crystal; symmetry; functional; result
potassium vanadium telluride (KVTe₂); #12; r²SCAN+rVV10; "shear modulus of elasticity 21 GPa; modulus of elasticity 53 GPa"
CSiTa₃(131) surface; #63; r²SCAN; E_surf 2.46 J/m²